First-principles data

- hexagonal Ba$_{2}$Hf$_{2}$Se$_{3}$Te$_{3}$ (space group No. 187), under 2 GPa pressure: PBE mean atomic volume 30.5 Å3/atom
- InS$_{2}$Se$_{2}$Ta, free-standing 2D crystal: PBEsol (remark: doubtful) ionisation energy 5.68 eV
- ZnPbCl$_{6}$ (zinc lead chloride), free-standing 2D crystal: LDA calculated minimum direct band gap 1.689 eV
- Cd3HgSe2Te2 (space group Pmm2), -3% biaxial strain in the (001) plane, other dimensions held: PBE+D3 ΔE vs. the undeformed cell 18.52 meV atom⁻¹, average in-plane stress (σ$_{xx}$ + σ$_{yy}$)/2 (tensile > 0) -3.319 GPa
- alpha-quartz GeO2 (space group P3221), +0.75% uniaxial strain along [1-100]: HSE06@PBE calculated energy band gap 5.28 eV; vs measured: unstrained GeO2 (hexagonal, quartz type, P3121): band gap = 6.6 eV
- ScTaS₂Te₂ (space group P3m1): PBE+D3(BJ) calculated energy band gap 0.00 eV
- orthorhombic Co$_{2}$Ni$_{3}$Si$_{10}$ (cobalt nickel silicide) (space group No. 71), +3% [100] uniaxial strain: r2SCAN first-shell Co bond distance (max.) 2.326 angstrom, avg. transverse strain ε$_{T}$ -0.776 %
- tetragonal intermetallic MnZn$_{3}$ (space group No. 123), +0.75% equibiaxial strain in (100): PBE lattice parameter c 3.691 angstrom, crystallographic density D$_{x}$ 7.500 g cm⁻³, mean nearest-neighbour distance 2.669 angstrom, d$_{min}$(Zn–first shell) 2.669 angstrom, first-shell Zn bond distance (max.) 2.744 angstrom, out-of-plane strain normal to (100) -0.606 %